Computed values

single F atom inserted into amorphous Ti42Si8N50, in one cell, at the most stable site, with nearby atoms Ti 2.10, Ti 2.17, Ti 2.17, Ti 2.46 Å away, without zero-point energy
functional: PBEsol on rescaled r2SCAN geometries
remark: not checked against measurements; a most stable site has a host atom moved to another place, and a lower one may have been missed; a learned potential made the glass
lowest site solution energy per atom referenced to gaseous F2: -4.03 eV

aminated m-HfO2(001) with 3.8 bridging NH2 and 3.8 bridging OH per nm², etch step *Hf + *OH + HCl(g) + H2O(g) → *Hf-Cl + H2O(g) + H2O(g) (HCl turning OH into H2O, with H2O as the proton's relay), 1.06 nm² cell
functional: r2SCAN+rVV10
remark: not checked against measurements; a barrierless path may exist; other bonds change too; the surface is metastable, as it has a lower form
reverse barrier height referenced to the adsorbed products: 1.04 eV
maximum energy climb along the path through desorption, from any state to a later one: 2.71 eV

the reaction CH2NH2* → CH2* + NH2* on Mo/N-terminated β-Mo2N(001)
functional: harmonic transition-state theory on RPBE//rev-vdW-DF2
remark: the program warned about an electronic state
log10 of the forward rate constant in s⁻¹ at 200 °C: 0.9
log10 of the forward rate constant in s⁻¹ at 300 °C: 3.1
log10 of the forward rate constant in s⁻¹ at 400 °C: 4.6
log10 of the reverse reaction rate per site in s⁻¹ at unit coverages and 300 °C: -1.4

amorphous phase of In-Ga-Zn-O with 1:2:1 cation stoichiometry, O atom (bonded to 3 Ga; 3.58 Å from the defect) at interstitial H (charge +1; as a hydroxyl; nearest metals Ga at 2.4 Å, Ga at 2.4 Å, Zn at 2.4 Å, Ga at 2.7 Å and Zn at 2.9 Å)
functional: DFT (r2SCAN)
remark: such values missed their lab check; a learned potential made the glass
¹⁷O NMR quadrupolar coupling parameter C_Q: 5.72 MHz
quadrupolar asymmetry parameter ηQ: 0.40

gas-phase dissociative electron attachment e⁻ + B(vinyl)2 → B(vinyl) + C2H3⁻
functional: B2GP-PLYP-D3(BJ)//ωB97X-D3(BJ)
remark: not checked against measurements; spin-contaminated
thermochemical onset at 0 K: 3.48 eV

clean Ru(0001) vs. β-Si3N4(0001) (6.0 OH/nm², 6.0 NH/nm²), initial uptake of tricarbonyl(trimethylenemethane)ruthenium after the inhibitor aniline (100 Pa; a full layer wherever it stays), precursor at 10 Pa
functional: transition-state theory on rev-vdW-DF2//r2SCAN+rVV10 (no better than guessing on published processes)
remark: this method missed its lab check on sticking probabilities; first steps on ideal surfaces, not a film's selectivity; the slab has a lower form; this approach missed its lab check on selectivity; uptake on Ru(0001) may be too high; uptake on hydroxylated Si3N4 may be too low
lg of the uptake rate on Ru(0001) relative to that on hydroxylated Si3N4, at 150 °C: 15.1

H-terminated Si(100)-(2×1), one H per surface dimer atom, reaction Si-H* + HfCp(OMe)3 → Si-OMe* + HfH(C5H5)(OMe)2 (HfCp(OMe)3 = (cyclopentadienyl)trimethoxohafnium), 1.18 nm² cell
functional: optB88-vdW//r2SCAN+rVV10
remark: not checked against measurements
reaction energy from the separated reactants to the adsorbed products: -0.24 eV
overall reaction energy, separated reactants to separated products: 0.62 eV
desorption energy E_des of the gas-phase product: 0.87 eV

SiO2(101) surface in the α-cristobalite phase with a silanol number of 4.9 OH/nm² (single silanols), etch step (*O)3SiF + CF2(g) → (*O)2SiF-CF2-*O (CF2 inserting into the Si-O back bond), 1.63 nm² cell
functional: r2SCAN+rVV10
zero-point energy correction to the barrier relative to the adsorbed reactant: 0.01 eV
zero-point vibrational energy (ZPVE) contribution to the transition state energy relative to isolated reactants: 0.06 eV
ΔZPE_ads (before reaction): 0.05 eV
ΔZPE of reaction, from isolated reactants to product: 0.11 eV

surface reaction Sc(C2H4)Br2_ads → ScBr2_ads + C2H4_ads at the Al/Sc-terminated (111) surface of Al3Sc
functional: r2SCAN+rVV10//rev-vdW-DF2
remark: the same calculation in rev-vdW-DF2 missed its lab check
activation energy from the adsorbed reactant: 0.57 eV

low-density amorphous InGaZnO4 (4.75 g/cm³), O atom (bonded to 1 In, 1 Ga and 1 Zn; 2.87 Å from the defect) at an O vacancy holding one H (charge -1; as H on metal; the missing O was bonded to 2 In and 1 Ga; nearest metals Ga at 1.7 Å, In at 1.9 Å, Ga at 3.3 Å, Zn at 3.6 Å and In at 3.7 Å)
functional: DFT (r2SCAN)
remark: not checked against measurements; a learned potential made the glass; it may ionize in a larger cell; metals trap two of the electrons, and in HSE06 such forms are almost never as stable as charge +1; without the cell's charged background, about 0.2 eV higher per unit of positive charge; with the core hole its sign may differ
O 1s binding energy shift in the initial-state approximation, relative to the O mean in the pristine film: -0.40 eV
initial-state oxygen 1s core-electron binding energy minus that of the same atom without the defect: -0.64 eV

CH2NH adsorbed on the Si-terminated NiSi2(111) surface
functional: optB88-vdW//rev-vdW-DF2
remark: the same calculation in rev-vdW-DF2 missed its lab check
adsorption energy (negative values indicate binding): -1.45 eV
ΔEf (vs. CH4(g), NH3(g), H2(g)): 0.90 eV

surface-bound atomic boron on aluminum (111), 2.0 B atoms/nm², most stable site
functional: r2SCAN+rVV10 on rescaled rev-vdW-DF2 geometries
remark: the same calculation in rev-vdW-DF2 missed its lab check on pure metals; a whole plane shifted sideways, so it may depend on the slab's size
energy of adsorption per boron atom from BH3 gas with 3/2 H2 gas given off (negative for an exothermic process): 0.63 eV

Ni(CO)3 + H2 → NiH2(CO)3 (gas phase, oxidative addition)
functional: ωB97M-V//ωB97X-D3(BJ)
remark: this method missed its lab check on transition metals' reaction enthalpies; a species has a lower, rearranged form; the path may end in a higher isomer of the product
ΔrH(298 K): 57.7 kJ mol⁻¹
reaction free energy ΔG at 100 °C and 1 bar: 104.3 kJ mol⁻¹
reaction free energy ΔG at 200 °C and 1 bar: 117.0 kJ mol⁻¹
reaction free energy ΔG at 300 °C and 1 bar: 129.7 kJ mol⁻¹
reaction free energy ΔG at 400 °C and 1 bar: 142.5 kJ mol⁻¹

the aqueous cleavage of the Si-O bond of Si(NH2)3-OSiH3 (a cluster model of silicon oxynitride) by water, 3 further explicit waters, in pure water, associative path
functional: ωB97M-V/SMD//B3LYP-D4
remark: this method missed its lab check
electronic energy ΔE of the prereaction complex referenced to the free reactants: -36.1 kJ mol⁻¹
TS1 electronic energy relative to infinitely separated reactants (Si-O bond forming, H transferring): 30.2 kJ mol⁻¹
electronic energy of intermediate 1 (adduct) referenced to the infinitely separated reactants: 27.9 kJ mol⁻¹
ΔE_elec of transition state TS2 (2-fold H transfer) vs. separated reactants: 29.6 kJ mol⁻¹
electronic energy of the second intermediate (adduct) relative to the isolated reactants: -76.9 kJ mol⁻¹
E_elec(TS3, H transfer) − ΣE_elec(isolated reactants): -38.4 kJ mol⁻¹

ZrO2:Y (Pca2₁, 6.25% cation-site substitution, 1.56% of O sites vacant for charge balance), (001) film at +1% biaxial strain, one quasi-random Zr30Y2O63 cell
functional: DFT (r2SCAN)
remark: not checked against measurements
εr^S (static, mean): 27.2
through-thickness static dielectric constant at fixed strain: 29.8
mean electronic dielectric constant: 4.94
εaa(0) at fixed strain, a being the long axis: 22.2
clamped static relative permittivity along b: 29.5
low-frequency dielectric constant along [001], the polar axis, at constant strain: 29.8

WOF4(ads) on Si-terminated WSi2(112), tetragonal phase
functional: rev-vdW-DF2
ΔZPE_ads: 0.01 eV
Bader charge on the adsorbate (net): -0.23 e
work function shift on adsorption at 1 adsorbate per 1.24 nm²: 0.76 eV
maximum harmonic vibrational wavenumber of the adsorbate: 998 cm⁻¹

CH3Cl* dissociation to CH3* + Cl* on the TiN(100) surface exposing both N and Ti
functional: rev-vdW-DF2
remark: this method missed its lab check; a structure isn't fully relaxed
activation energy from the adsorbed reactant: 0.43 eV
energy of the activated complex relative to the reactant in the gas phase: -0.03 eV

Al2CuMg [Cmcm], (101) top surface, current in that plane and perpendicular to [10-1], single crystal with fully diffuse surfaces
functional: r2SCAN + a Boltzmann size-effect model
remark: not checked against measurements; its bulk resistivity comes from a calculation that missed its lab check
resistivity at 295 K for a film thickness of 5 nm: 23.3 uOhm cm
resistivity at 295 K for a film thickness of 10 nm: 16.5 uOhm cm
resistivity at 295 K for a film thickness of 20 nm: 12.7 uOhm cm

gas-phase reaction SnH3(tBu) → SnH2 + isobutane
functional: transition-state theory on CCSD(T)//PBE0-D3(BJ)
remark: not checked against measurements
log10 k_uni (s⁻¹) in the high-pressure limit at 200 °C: -9.1
log10 k_uni (s⁻¹) in the high-pressure limit at 300 °C: -5.0
log10 k_uni (s⁻¹) in the high-pressure limit at 400 °C: -2.2

β-Si3N4(0001) with 6.0 NH2 and 6.0 NH per nm², band of the bend of NH bonded to two Si (2 modes per cell) at the reacting site after the step N-H* + SiH3(NiPr2) → N-SiH3* + HNiPr2, 1.5 nm² cell
functional: DFT (PBEsol)
remark: not checked against measurements; the product may have lower forms; rough, from few k-points
IR intensity per cell summed over both in-plane directions: 320 km/mol

cleavage of the Y–O bond by HF in water for the YF2(H2O)-OY(OH)2(H2O) cluster model of Y2O3, 3 further explicit waters, etchant at 1 mol/L, a path on which the metal first binds the new group
functional: LC-ωPBE-D3(BJ)/SMD//B3LYP-D4
remark: this method missed its lab check; in ωB97M-V/SMD it lies below a neighboring minimum, so is no barrier from that side; includes the metal's uptake of water; the metal may hold too few waters; forms with a further bridge, which can be much lower, were left out
ΔG(TS2, 2 H transfers) vs. separated reactants at 25 °C: -83.2 kJ mol⁻¹

reaction Ru(tmm)(CO)3* → Ru(tmm)(CO)2* + CO* on Ru/Si-terminated CsCl-type RuSi(110), tmm: trimethylenemethane
functional: harmonic transition-state theory on RPBE//rev-vdW-DF2
remark: the saddle is mainly another motion than the bond's breaking
log10 of the reverse reaction rate per site in s⁻¹ at unit coverages and 300 °C: -11.2
log10 of the fraction of gas-phase collisions with the surface that lead to reaction at 300 °C: -21.6

gaseous SnMe3(NEt2), name: (diethylamido)trimethyltin
functional: ωB97M-V//ωB97X-D3(BJ)
remark: not checked against measurements; the ion is at best metastable
electron affinity (adiabatic): -0.53 eV
anion vertical electron detachment energy (VEDE): 1.01 eV

a-GaZnO (Ga:Zn = 5:1), O atom (neighbours Ga at 1.84 Å (which has 4 O), Ga at 1.86 Å (3 O), Ga at 1.94 Å (5 O); 3.21 Å from the defect) at an O vacancy holding one H (charge 0; as H on metal; the missing O was bonded to 3 Ga; nearest metals Ga at 1.6 Å, Ga at 1.8 Å, Ga at 2.0 Å, Ga at 3.5 Å and Ga at 3.5 Å)
functional: LAK on r2SCAN geometries
remark: not checked against measurements; a learned potential made the glass; the structure isn't a minimum in HSE06; this form is never the stable one in HSE06
isotropic component of the ¹⁷O hyperfine tensor: -42.8 MHz
¹⁷O hyperfine tensor eigenvalue closest to zero: -29.5 MHz
¹⁷O hyperfine principal value (intermediate in magnitude): -29.9 MHz
¹⁷O hyperfine coupling Azz (largest-magnitude principal value): -69.1 MHz

titanium replacing one molybdenum atom 4.6 Å beneath the silicon-terminated (10-11) face of hexagonal MoSi2
functional: r2SCAN+rVV10 on rescaled rev-vdW-DF2 geometries
remark: the same calculation in rev-vdW-DF2 missed its lab check on pure metals
substitution energy E_sub (Ti on the Mo site, elemental solid reference states): -0.27 eV

gas-phase dissociation Rh(acac)(chd)⁺ → Rh(chd) + acac⁺ (rearranged), acac: acetylacetonato, chd: 1,3-cyclohexadiene
functional: ωB97M-V//ωB97X-D3(BJ)
remark: not checked against measurements
energy change on dissociation at 0 K: 5.73 eV

sinoite (disilicon dinitride oxide), tantalum at an interstitial site (Ta_i)
functional: hybrid DFT (HSE06)
remark: a lower state may be missing; a charge may not be stable; the carriers may be the host's own; this method missed its lab check
upper limit of the stable charge-state range: 4 e

one adsorbed Cu atom at a B-type step (triangular microfacet) of Cu(111) with an alternating Cu–Al step edge
functional: DFT (PBEsol)
remark: the same calculation in r2SCAN+rVV10 missed its lab check on barriers; the added element's arrangement is assumed
Ea for hopping on the upper terrace: 0.067 eV
activation energy for adatom hopping along the foot of the step: 0.388 eV
activation energy for hopping down over the step edge, starting at the upper edge: 0.478 eV
ESB for a descending hop (descent transition state relative to terrace transition state): 0.383 eV
exchange barrier for interlayer transport down the step, measured from the upper-edge site: 0.100 eV
ESB for descent by exchange (descent transition state relative to terrace transition state): 0.005 eV

aqueous [Sc(OH)(H2O)5]²⁺ ion, octahedral, singlet
functional: B3LYP-D4/C-PCM with no outer waters
harmonic wavenumber of the highest-frequency mode: 3885 cm⁻¹

substrate-free Hf0.5Zr0.5O2 film with a thickness of 8 cation layers, cut parallel to the (101) plane of the polar Pca21 crystal, polar axis c, Hf and Zr in alternate planes, with 3 × (O replaced by 2 F) on each face per 37 Å² cell
functional: one-shot HSE06 on r2SCAN+rVV10 orbitals and geometries
remark: not checked against measurements; includes the effect of the field from its faces' net charge
slab excess energy over the bulk crystal and isolated HF and H2O at 0 K, divided by the combined area of both faces: -0.817 J/m2
formation energy relative to bulk monoclinic P21/c and gas-phase HF and H2O at 0 K: -168.5 meV per cation
surface reaction energy for HF on the bare film, per O swapped for 2 F with H2O eliminated (negative if downhill): -2.006 eV

zincblende cadmium(II) sulfide [F-43m, No. 216], phosphorus substitutional on cadmium (PCd)
functional: DFT (r2SCAN)
Q_Bader(P), q = +3: 1.41 e
Q_Bader(P), q = +1: 0.81 e

surface step Al(CH3)3I* + TiI3* → Al(CH3)2I* + Ti(CH3)I3* on the aluminum-terminated (110) face of Al3Ti
functional: RPBE//rev-vdW-DF2
remark: this method puts whole depositions too far uphill; an adsorbate has partly split
reaction energy at infinite separation of the adsorbed species: -0.09 eV